First-principles data

1. delafossite CuInO₂ in #166, (11-20) facet, t_film = 10.1 Å: DFT (LDA) (remark: doubtful: it includes the strain energy of another functional's geometry) surface formation energy 1.1 J/m2